- Tl4VSe4 (space group I-42m): r2SCAN+rVV10 formation enthalpy -0.5 eV/atom
- Cu2Hf3Ni (space group Cmmm): DFT-r2SCAN formation enthalpy -0.2 eV/atom